DFT results

Within DFT (r2SCAN), Zn_Cu (site 2 of 2) in famatinite Cu3SbS4 (16.7% Zn) is found to have a lattice parameter along the a axis of 5.436 Å, a c lattice constant of 10.77 Å and a change in cell volume per atom of 2.732 %.
Within HSE06@PBE, trigonal C2 Hf1 Si1 (No. 156) is found to have a calculated minimum direct band gap of 2.002 eV.
Within DFT-PBEsol, C substituting for N (site 2 of 4) in Ge2TiSiN4O2 (P1) (12.5% C) is found to have a total magnetic moment per cell of 0.999 μB and a largest local magnetic moment (spin contribution) of 0.355 μB.
Within PET-MAD-S 1.6 (machine-learned potential), monoclinic Ge1 Si1 Ti1 (No. 15) is found to have a formation energy from the elements of -0.44 eV/atom.
a half-Heusler MgNiBi(110) slab (6.7 Å film) was studied in PET-OMat-S (machine-learned potential), where its E_surf equals 0.80 J m⁻².
Within DFT-PBEsol, a tetragonal F4 Pd1(100) slab (No. 109) (6.6 Å film) (remark: doubtful: the gap is so narrow that the bands may be crossed or inverted) is found to have a calculated minimum direct band gap of 0.220 eV.
monoclinic Al2 As1 Ga1 In2 Sb4 (No. 5) was studied in DFT-PBEsol, where its formation energy from the elements equals -0.12 eV/atom.
monoclinic Mo1 S3 Se1 W1 (No. 8) was studied in PBE+D3(BJ), where its lattice parameter along the a axis equals 25.20 Å, its unit cell dimension b equals 3.183 Å, its c lattice constant equals 5.509 Å, its theoretical density equals 7.005 g cm⁻³, its mean distance to the closest neighbouring atom equals 2.422 Å and its conventional-cell β equals 102.5 deg.
Within DFT-PBEsol, the (11-20) surface of CuPt-ordered Ga2PAs (R3m) (7.8 Å film) is found to have an ionization energy of 5.15 eV.
Within RPBE, a (111) slab of diamond (C) (8.2 Å film, hydrogen-capped) is found to have a calculated minimum direct band gap of 2.677 eV. As measured, bulk C (diamond, Fd-3m) has a smallest direct gap of 7.2 eV (298 K).
Within DFT-PBE, the (001) surface of RuRh (C2/m) (18.5 Å film) is found to have an E_surf of 2.52 J m⁻².
Within DFT (r2SCAN), orthorhombic C3 Hf2 Ta1 (No. 71) (remark: doubtful: it includes the strain energy of another functional's geometry) is found to have a mixing enthalpy with respect to Fm-3m TaC and Fm-3m HfC of -42.33 meV atom⁻¹.